We ran OFR2 on ScGeSe$_3$ [Cmc2$_1$] (+0.5% biaxial strain in the (010) plane) and found that its density of states within about 0.2 eV of the Fermi energy is 0.261 states/eV per atom.

When Ca4SrO5 [I4/m] is calculated with GW (G0W0@r²SCAN), the calculated energy band gap is 5.85 eV.

We ran PBEsol on MoBa$_3$O$_6$ [C2/m] (+1.5% biaxial strain in the (001) plane) and found that its strain energy is 2.343 meV atom⁻¹ and its average in-plane stress (tensile positive) is 1.507 GPa.

We ran PBEsol on AuFe$_4$Ti [F$\bar{4}$3m] (remark: doubtful) and found that its density of states within about 0.4 eV of the Fermi energy is 0.982 states/eV per atom, its DOS spin polarization near E$_F$ is -21.17 %, its modulus of rigidity (Hill average) is 102.5 GPa, its modulus of elasticity (Hill average) is 262.0 GPa, its stiffness matrix element C11 is 298.5 GPa and its stiffness matrix element C12 is 146.2 GPa.

When ordered Ge$_{0.125}$Si$_{0.875}$ [R3] is calculated with LDA, the density of states within about 0.2 eV of the Fermi energy is 0.098 states/eV per atom.

When ordered Ga$_{1.5}$Al$_{0.5}$NSb [R3m] is calculated with r²SCAN+rVV10, the density of states within about 0.2 eV of the Fermi energy is 0.281 states/eV per atom.

We ran PBEsol on V$_2$TiC$_2$ [R$\bar{3}$m] and found that its resistivity ρ at 300 K is 23.5 micro-ohm cm.

When Au$_2$Ta [P6$_3$/mmc] is calculated with HISS+SOC, the calculated energy band gap is 0.00 eV.

When SrBaCu2As2 [P-3m1] is calculated with LDA, the density of states within about 0.2 eV of the Fermi energy is 0.169 states/eV per atom.

We ran PBEsol on AlIn$_5$As$_2$Sb$_4$ [P3m1] and found that its V/N is 31.5 Å³ per atom.

When RbAgBr2 [P4/nmm] (on the lattice of CsAgBr2) is calculated with DD-r²SCANH, the calculated energy band gap is 4.41 eV.

We ran PBEsol on MnGa2Se4 [I-4] and found that its E$_{form}$ is -0.49 eV/atom.

When TiSi$_4$TaC$_6$ [P3m1] is calculated with HSE06 (remark: doubtful: the average over energy may be far from the value at the Fermi level itself, and can even change the other way), the density of states within about 0.4 eV of the Fermi energy is 0.143 states/eV per atom.

When AuTi2As3 [P-4m2] is calculated with r2SCAN, the calculated energy band gap is 0.00 eV.

When NiCaPN [P4/nmm] is calculated with LDA, the E$_{form}$ is -1.33 eV/atom.

When ordered ZnSn$_{0.5}$Si$_{0.5}$As$_{1.5}$P$_{0.5}$ [P1] is calculated with BEEF-vdW, the V/N is 23.8 Å³ per atom.

When Zr$_2$Sb$_2$S [I4/mmm] is calculated with WC, the calculated energy band gap is 0.00 eV.

When ordered Mg$_{0.5}$Cd$_{0.5}$PtIn [P$\bar{4}$m2] is calculated with r2SCAN, the length of lattice vector a is 4.504 angstrom, the c is 6.323 angstrom, the mass density is 9.794 g/cm3, the mean nearest-neighbour (NN) spacing is 2.744 angstrom, the shortest Cd–neighbor distance in the first coordination shell is 2.773 angstrom and the d$_{max}$ from Cd to its first coordination shell is 2.773 angstrom.

We ran r²SCAN+D3(BJ) on ZrTiTe6 [Pm] and found that its mass density is 6.637 g/cm3, its mean nearest-neighbour (NN) spacing is 2.850 angstrom, its length of lattice vector a is 5.899 angstrom, its cell length b is 3.837 angstrom, its c is 10.10 angstrom and its β (conventional cell) is 97.94 degrees.

When Be2Ge2BiSb3 [C2] is calculated with HSE06, the calculated energy band gap is 0.44 eV.

When Pd4CuIn3 [P4/mmm] (on the lattice of Pd4CuAl3) is calculated with HSE06, the density of states within about 0.2 eV of the Fermi energy is 0.252 states/eV per atom.

When InAgTi$_3$Zr$_3$ [R3] is calculated with LDA, the V/N is 18.4 Å³ per atom.

We ran HSE06 on HfAgRbF$_6$ [P312] and found that its bulk modulus is 19 GPa.

When InNaSeTe [R3m] is calculated with PET-OMat-S (machine-learned potential), the V/N is 36.4 Å³ per atom.

We ran HSE12s on Ru$_2$LaSi$_2$N [I4/mmm] and found that its bulk modulus is 194 GPa.

When 6H-silicon carbide [P6$_3$mc] (-1% biaxial strain in the (10-10) plane) is calculated with r2SCAN, the static ε$_r$ is 9.9. In experiments on unstrained SiC (6H, P63mc), the static permittivity is 10 (300 K).

When CdHgBeS$_3$ [Imm2] is calculated with PBEsol, the orientationally averaged effective hole mass (harmonic average) is 0.288 m₀, the modulus of rigidity (Hill average) is 23.78 GPa, the modulus of elasticity (Hill average) is 64.10 GPa, the ν (Hill average) is 0.348 and the aggregate compressional wave velocity V$_P$ is 4.285 km s⁻¹.

We ran PET-OMAD-S (machine-learned potential) on ordered Ti$_{0.5}$Zr$_{0.5}$TaSi [I4mm] and found that its frequency of the lowest Γ-point optical mode (negative values denote imaginary frequencies) is 133.8 cm⁻¹.

We ran PET-OMat-S+D3(BJ) (machine-learned potential) on ordered ZnSi$_{0.5}$Ge$_{0.5}$Se$_3$ [R3] and found that its V/N is 21.7 Å³ per atom.

We ran PET-MAD-S 1.6 (machine-learned potential) on Y$_2$GaScInN$_5$ [Cm] and found that its frequency of the lowest Γ-point optical mode (negative values denote imaginary frequencies) is 81.10 cm⁻¹.

We ran PBEsol on ScGa2AlN4 [Amm2] (+0.75% uniaxial strain along [100]) and found that its strain energy is 0.430 meV atom⁻¹ and its σ (uniaxial, tension positive) is 1.741 GPa.

We ran MACE-MPA-0 (machine-learned potential) on PdRh$_2$Mg$_6$ [P$\bar{3}$m1] and found that its E$_{form}$ is -0.44 eV/atom.